Calculations on tetragonal CoCu₂Pt(110) (P4mm) (5.6 Å thin film) with PBEsol yield a mean distance to the nearest neighbour of 2.463 Å, a distance between the film's outermost nuclei of 3.870 Å and a shortest distance between two atoms of 2.426 Å.